Calculated properties

Q: What does RPBE give for a Si dangling bond back-bonded to three Si atoms near the Al2O3/Si(001) interface (0.5 Å into the Si from interface 2, the lower (001) face of Si against Al2O3, total charge 0, reaction: Si-H + H′2 → Si-H′ + HH′) (remark: one path at one site in one model; the same calculation in HSE06 missed its lab check)?
A: The initial-state energy relative to the isolated neutral passivated site and gas-phase H2 is 0.41 eV, the TS energy vs. isolated neutral passivated site + H2(g) is 2.83 eV and the energy of the reaction end point, taking the isolated charge-neutral passivated site plus H2(g) as zero is 0.49 eV.

Task: estimate the RPBE result for a •N≡Si2Ga center near the Si3N4 interface with polar Al0.25Ga0.75N surfaces (1.5 Å into the amorphous Si3N4 from interface 1, the metal face, (0001), of Al0.25Ga0.75N against Si3N4, total charge 0, reaction: N-H + H′2 → N-H′ + HH′) (remark: one path at one site in one model; not checked against measurements).
Answer: initial-state energy relative to the isolated neutral passivated site and gas-phase H2 1.18 eV, TS energy vs. isolated neutral passivated site + H2(g) 2.63 eV and energy of the reaction end point, taking the isolated charge-neutral passivated site plus H2(g) as zero 1.18 eV

Q: What does HSE06 hybrid DFT give for Si• with Ge, O and Si back bonds near the interface of HfO2/SiO2 on Si0.5Ge0.5(001) coherently strained to Si (0.4 Å into the Si0.5Ge0.5 from interface 4, the lower (001) face of Si0.5Ge0.5 against SiO2, total charge 0, reaction: Si-H + H′2 → Si-H′ + HH′) (remark: one path at one site in one model; this method missed its lab check)?
A: The initial-state energy relative to the isolated neutral passivated site and gas-phase H2 is -0.10 eV and the TS energy vs. isolated neutral passivated site + H2(g) is 2.21 eV.